First-principles data

With DD-PBE0 on HSE06 geometries, we obtain for the complex formed by F at the O position and In at the Hf position in m-hafnium(IV) oxide (charge -1, spin 1/2, on the O site with 3 Hf at a mean 2.08 Å, about C1 symmetry, nucleus: In with 6 O at 2.16 to 2.41 Å and 1 F at 2.28 Å, part of the defect and with the most spin) (remark: this charge is never the stable one; the isotropic part lacks core polarization) an isotropic ¹¹⁵In hyperfine coupling a of 12797 MHz and an axial ¹¹⁵In hyperfine coupling b (A∥ = a + 2b) of 12.2 MHz.